formula; system; theory; remark; Gibbs free energy at 25 °C of the 3rd activated complex (Si-P bond scission plus 4 hydrogen transfers) minus that of the isolated reactants [kJ/mol]
aqueous cleavage of the Si-P bond of SiH2(OH)-PH2 (a cluster model of phosphorus-doped silicon) by water (helped by H3PO4); 3 further explicit waters, etchant at 1 mol/L, associative path; ωB97M-V/C-PCM//B3LYP-D4; "this method missed its lab check; in ωB97M-V/SMD it lies below a neighboring minimum, so is no barrier from that side"; 38.2